DFT results

At the r2SCAN level, orthorhombic WTi [Cmmm] shows a lowest ω_opt(Γ) (< 0 if imaginary) of 149.3 cm^-1.
At the SevenNet-0+D3(BJ) (machine-learned potential) level, rhombohedral ScInO3 [R3m] shows a bulk elastic modulus of 162 GPa.
According to PBEsol, CoMgAl4O8 [F-43m] has a directional harmonic mean hole mass ⟨1/m_h*⟩⁻¹ of 4.003 m_0 and a largest atomic spin magnetic moment of 2.516 μB.
At the PBEsol level, tetragonal Cd2SSe [P4/mmm] (biaxially strained by -1% in the (001) plane) shows a lattice constant a of 3.866 Å, a cell length c of 5.570 Å, a crystal density of 6.698 g/cm3, an average distance from each atom to its closest neighbor of 2.734 Å, a minimum first-shell coordination distance d_min of Cd of 2.734 Å and a first-shell Cd bond distance (max.) of 2.785 Å.
At the SevenNet-l3i5 (machine-learned potential) level, orthorhombic ZrTeO4 [Cmmm] shows a bulk elastic modulus of 155 GPa.
At the r2SCAN level, monoclinic NbGaO4 [P21/c] shows a directional harmonic mean hole mass ⟨1/m_h*⟩⁻¹ of 1.574 m_0.
According to PBE+SOC, marcasite-type RuAs2 [Pnnm] (uniaxial [010] strain of -0.75%) has an energy relative to the unstrained structure of 1.010 meV/atom and a σ_uniaxial (tensile > 0) of -2.528 GPa.
At the r2SCAN level, L12 MnZn3 [Pm-3m] (spins ferromagnetic) (remark: doubtful: it includes the strain energy of another functional's geometry) shows an E_form of -0.09 eV atom⁻¹.
At the PBE level, orthorhombic Cu3Ru [Cmmm] (cell parameters taken from CoCu3) shows a Fermi velocity averaged over the Fermi surface of 5.213 10⁵ m/s.
According to rSCAN, monoclinic Ti6C5 [C2/m] has a D(E) averaged from about 0.4 eV below to about 0.4 eV above E_F of 0.283 states/eV per atom.
At the PBE level, tetragonal VCu3O4 [I-42m] (uniaxial strain ∥ [100]: +3%, transverse dimensions constant) shows an energy relative to the unstrained structure of 3.750 meV/atom and a σ_uniaxial (tensile > 0) of 3.695 GPa.
According to PBEsol, orthorhombic MoWNbSi6 [Fmm2] (biaxially strained by +1.6% in the (001) plane) has a D(E) averaged from about 0.2 eV below to about 0.2 eV above E_F of 0.302 states/eV per atom, an energy relative to the unstrained structure of 11.10 meV/atom and an average in-plane normal stress (+ tensile, − compressive) of 7.936 GPa.
At the PBE level, A-type La2O3 (biaxially strained by -1% in the (0001) plane) shows a theoretical minimum direct band gap of 3.977 eV. In the lab, La2O3 (C-form, Ia-3) shows an optical gap of 5.6 eV (film, onset of strong absorption, UV absorption edge).
At the PBE level, ScZnTlC2 [P-4m2] (at 5 GPa) (remark: doubtful) shows a D(E) averaged from about 0.2 eV below to about 0.2 eV above E_F of 0.167 states/eV per atom.
According to PBE, tetragonal PbSnSr2O6 [P4/mmm] (remark: without LO-TO splitting) has a maximum zone-center phonon frequency (no LO-TO splitting) of 663 cm^-1.
At the PW91 level, trigonal Bi2Se [P-3m1] (biaxially strained by -2.4% in the (10-10) plane) shows a theoretical E_g of 0.00 eV.
According to PBEsol, monoclinic CoCuSr4N4 [C2/m] (biaxially strained by +1% in the (001) plane) has a mean atomic volume of 17.9 Å³/atom.
According to MACE-MPA-0 (machine-learned potential), Al5P3N2 [R3m] has a Voigt–Reuss–Hill shear modulus of 41.08 GPa, a VRH Young's modulus of 109.1 GPa, a C11 of 145.3 GPa, a C12 of 69.12 GPa, a C13 of 75.76 GPa and a C33 of 245.0 GPa.
According to PBEsol+D3(BJ), wurtzite AlAs has a theoretical minimum direct band gap of 1.792 eV. When AlAs (zincblende, F-43m) is measured, the smallest direct gap is 3.14 eV (300 K, transmission).
At the PBE level, orthorhombic MoW [Cmmm] (biaxially strained by +4.5% in the (010) plane) shows a D(E) averaged from about 0.2 eV below to about 0.2 eV above E_F of 0.575 states/eV per atom, a Fermi velocity averaged over the Fermi surface of 7.321 10⁵ m/s, an energy relative to the unstrained structure of 83.64 meV/atom and an average in-plane normal stress (+ tensile, − compressive) of 17.43 GPa.
At the PBE level, tetragonal NbAs2 [I4/mmm] (cell parameters taken from NbSi2) shows a D(E) averaged from about 0.2 eV below to about 0.2 eV above E_F of 0.406 states/eV per atom and a Fermi velocity averaged over the Fermi surface of 8.549 10⁵ m/s.
At the PET-OMAD-S (machine-learned potential) level, a sheet of Sn3WS4Se4 shows an E_form of -0.20 eV atom⁻¹.
According to PBE, tetragonal TmNaO2 [I41/amd] (biaxially strained by +1.5% in the (001) plane) has a net magnetization of 0.50 μB per atom.
At the optB88-vdW level, tetragonal BaPCl [I4mm] (remark: doubtful: the gap is so narrow that the bands may be crossed or inverted) shows a theoretical minimum direct band gap of 0.088 eV.